Formula; Symmetry; System; Method; Remark; Ionization potential [eV]
AgBr₃(112̄0); R3̄m; 8.4 Å thick; PBEsol; -; 6.26
TeO₂(010); Fdd2; 7.9 Å thick; r²SCAN+D4; -; 6.43
TaWReS₆; Cm; 2D sheet, 3-layer stack; HSE06+D3(BJ); doubtful; 5.57
HfAsP(100); P4/nmm; 3.6 Å thick; PBEsol; -; 4.95
BiSF; -; oxygen-for-sulfur substitution (O(S)) in a sheet, 8.33% O doping; HSEsol; doubtful; 7.64
PbS₂(110); Pa3̄; 9.7 Å thick; PBEsol; -; 4.52
Cd₂ZnSeTe₂(010); Cmc2₁; 11.4 Å thick; HSE06; -; 5.89
BNbO4; F-43m; (110) surface, 5.4 Å film; vdW-DF2; -; 5.94
GaTeSiAs; P3m1; sheet, 1 layer; r²SCAN+D3(BJ); doubtful; 5.66
LiCl; F-43m; (110) surface, 7.7 Å film; LAK; -; 8.04
Ga₄N₃P; -; (112̄0)-cut slab, thickness ≈ 8 Å, indices referred to the ordered cell; HSE06; doubtful: this k-mesh is coarse for a metal; 5.21
CdI2; P-3m1; sheet, 2 layers; r²SCAN+D3(BJ); -; 6.62
TlMnCl3; Pnma; (001) surface, 21.7 Å film; HSE12s; -; 7.07
Mg₂SeI₂; P3̄m1; 2D sheet, 1L nanosheet; optB86b-vdW; -; 6.26
BSe; Fmm2; 2D sheet, 2-layer stack; HSE06+D3; doubtful: the cell may not be fully relaxed; 5.93
BaAgF5; P-1; (001) surface, 7.6 Å film; r2SCAN; -; 8.78
PdCrO₄(110); I4₁md; 4.5 Å thick; PBEsol; -; 6.75
Ca3InN3; Cmcm; (001) surface, 10.0 Å film; HSE06; -; 3.98
ThZrTiO₆(010); Cm; 5.8 Å thick; HSE06; -; 7.04
CsCuS(100); Cmcm; 5.3 Å thick; HSE06; -; 2.85
AcLaS₄(010); Cm; 7.7 Å thick; r2SCAN; -; 4.52
SrSn₂Te₃(010); C2/m; 20.5 Å thick; N12; -; 4.62
CoAs2O6; P-31m; (10-11) surface, 6.1 Å film; HSE06; not the ground state; 8.41
ordered Si₀.₅Ge₀.₅(001); Pnnm; hydrogen-terminated film, 7.9 Å thick; rMS-RPBEl; -; 4.63